compound  system  theory  remark  result
OH-terminated amorphous Al₂O₃ (7.2 OH nm⁻²)  reaction [C2H3O2]* + MoO2Cl2 → Cl* + [C2H3O2]MoO2Cl* at a full inhibitor layer of acetic acid (bound by AcOH + OH* → C2H3O2* + H2O; 5.4 per nm²), less one molecule per cell,, surface cell area 1.11 nm²  r²SCAN+rVV10  one patch of a glass that a learned potential made; the reference layer relaxed to a lower form; the slab has a lower form  Bader charge of the reacting Al atom at the transition state 2.57 e; Bader charge of the reacting O atom at the transition state -1.19 e; Bader charge of the reacting Mo atom at the transition state 2.58 e; Bader charge of the reacting Cl atom at the transition state -0.83 e
AlN(10-10) with all outermost Al and N atoms singly capped by F and H respectively  etch step *NH + HBr(g) → Br (on 1 Al) + *NH-H (HBr splitting its H-Br bond), cell area 0.93 nm²  r²SCAN+rVV10  charges from the smooth valence density  Bader charge of the reacting Al atom at the transition state 2.44 e; Bader charge of the reacting N atom at the transition state -1.93 e; Bader charge of the reacting Br atom at the transition state -0.61 e; Bader charge of the reacting H atom at the transition state 0.41 e